DFT results

* CaMgO2 [Pmmn], +1.6% biaxial strain in the (001) plane: PBEsol (remark: without LO-TO splitting) top zone-centre optical mode 519 1/cm
* CsCdP [P4/nmm]: PET-OMat-S+D3(BJ) (machine-learned potential) Hill shear modulus 16.30 GPa, Young's modulus E in the Hill approximation 40.09 GPa, C11 57.67 GPa, C12 13.26 GPa, C13 15.10 GPa, C33 29.79 GPa
* Ta$_{2}$Na$_{2}$SeS$_{3}$ [P3m1]: SCAN+rVV10 mean atomic volume 17.9 Å³ per atom
* ordered Sn$_{0.125}$Si$_{0.875}$ [P-4m2], (001)-plane biaxial strain: +2.4%: PET-MAD-S 1.6 (machine-learned potential) mean atomic volume 22.4 Å³ per atom
* SnPbLi$_{2}$S$_{2}$Se$_{2}$ [C2]: TPSS conduction-band effective mass 0.45 m₀
* ErFe2Si2 [I4/mmm], +2% biaxial strain in the (001) plane: SevenNet-l3i5 (machine-learned potential) mean atomic volume 15.1 Å³ per atom
* CuSc$_{2}$La [P4mm]: r2SCAN mean atomic volume 24.3 Å³ per atom
* SnGe5N8 [Pm]: HSE06 Hill shear modulus 74.76 GPa, Young's modulus E in the Hill approximation 197.2 GPa, highest phonon frequency at q = 0 for the cell used in the calculation 964.4 1/cm, Poisson's ratio (Voigt–Reuss–Hill average) 0.319, empirical-model Hv 11.29 GPa, longitudinal sound velocity v$_{l}$ (polycrystalline) 7.191 km s⁻¹
* TaSrNO$_{2}$ [P4mm]: PBEsol E$_{form}$ -2.47 eV/atom
* Hg$_{6}$S$_{3}$Se$_{2}$Te [P3m1]: MACE-MPA-0 (machine-learned potential) C44 11.41 GPa, Poisson's ratio (Voigt–Reuss–Hill average) 0.357, longitudinal sound velocity v$_{l}$ (polycrystalline) 2.831 km s⁻¹, transverse elastic wave velocity in the polycrystal 1.337 km s⁻¹, elastic Debye temperature θ$_{D}$ 144.0 K
* NaSr<sub>2</sub>AsO [P4/mmm]: LDA directionally averaged hole effective mass (harmonic mean) 0.160 m₀
* ordered Bi<sub>2</sub>S<sub>0.5</sub>Se<sub>0.5</sub>Te<sub>2</sub> [Pm]: rVV10 mean atomic volume 33.3 Å³ per atom
* ordered Si$_{0.5}$Ge$_{0.5}$O$_{2}$ [P1], (100)-plane biaxial strain: -0.5%: PBEsol strain-induced change in total energy 0.177 meV per atom, ⟨σ$_{∥}$⟩ (tension positive) -0.430 GPa
* SnCd$_{2}$SiN$_{4}$ [I-4]: mBEEF conduction-band effective mass 0.15 m₀
* Sn5S2Se2Te [R3m], on the lattice of Pb5S2Se2Te: r2SCAN mean nearest-neighbour distance 2.899 angstrom, average distance from the Sn site to its 6 nearest neighbors 3.098 angstrom
* Rh$_{4}$NbSc [F-43m]: PBEsol Poisson's ratio (Voigt–Reuss–Hill average) 0.309, longitudinal sound velocity v$_{l}$ (polycrystalline) 6.039 km s⁻¹, transverse elastic wave velocity in the polycrystal 3.177 km s⁻¹, elastic Debye temperature θ$_{D}$ 424.0 K
* AlB2-type TaB2 [P6/mmm]: vdW-DF-cx density of states within about 0.2 eV of the Fermi energy 0.344 states/eV per atom, average v$_{F}$ 8.684 10⁵ m/s
* Hg$_{6}$CdSe$_{5}$Te$_{2}$ [R3m]: SevenNet-l3i5 (machine-learned potential) bulk modulus B$_{0}$ 39 GPa
* neodymium tin nitride (Nd<sub>3</sub>SnN) [Pm-3m]: r2SCAN magnetic moment 2.15 μ_B/atom
* ZrMgF$_{6}$ [C2/m]: rev-vdW-DF2 mean atomic volume 16.5 Å³ per atom
* CuAg$_{7}$ [Fmmm]: r2SCAN length of lattice vector a 5.751 angstrom, unit-cell parameter b 8.108 angstrom, c 11.40 angstrom, crystallographic density D$_{x}$ 10.23 g cm⁻³, mean nearest-neighbour distance 2.796 angstrom
* Ga$_{2}$S$_{2}$Te [Cc], +1.5% [100] uniaxial strain: PET-MAD-S 1.6 (machine-learned potential) strain-induced change in total energy 1.037 meV per atom, stress along the uniaxial loading direction (positive for tension) 0.802 GPa
* MgSeO4 [I-4]: PBEsol (remark: without LO-TO splitting) top zone-centre optical mode 881 1/cm
* Ir$_{6}$CoFe$_{2}$ [P-31m], (0001)-plane biaxial strain: +4.5%: PET-OMat-S (machine-learned potential) strain-induced change in total energy 90.27 meV per atom, ⟨σ$_{∥}$⟩ (tension positive) 21.48 GPa
* InSb$_{3}$SSe$_{5}$ [Cm]: PBEsol+D3(BJ) (remark: doubtful: it includes the strain energy of another functional's geometry) E$_{form}$ -0.32 eV/atom
* CoMn$_{3}$ [Pmmm]: PBEsol+DMFT largest long-lived d-shell local moment in the paramagnetic state 0.810 μ_B, max. instantaneous d moment 2.197 μ_B, mass enhancement factor 1.907
* GaFe$_{5}$ [Cmmm]: MACE-MPA-0 (machine-learned potential) E$_{form}$ -0.06 eV/atom
* Li$_{3}$PSe$_{4}$ [P-43m]: PBEsol C44 2.64 GPa, Poisson's ratio (Voigt–Reuss–Hill average) 0.294, longitudinal sound velocity v$_{l}$ (polycrystalline) 2.451 km s⁻¹, transverse elastic wave velocity in the polycrystal 1.325 km s⁻¹, elastic Debye temperature θ$_{D}$ 141.3 K
* CuTaTi [P4/nmm], P = 3 GPa: HSE06 mean atomic volume 15.3 Å³ per atom
* MgCd3S2Te2 [Fmm2]: MACE-MPA-0+D3(BJ) (machine-learned potential) bulk modulus B$_{0}$ 48 GPa
* ordered MgS$_{0.5}$Te$_{0.5}$ [I-42d], P = 3 GPa: HSE06 mean atomic volume 26.1 Å³ per atom
* Al$_{2}$ZnNi$_{3}$ [P4/mmm]: r2SCAN+rVV10 density of states within about 0.2 eV of the Fermi energy 0.462 states/eV per atom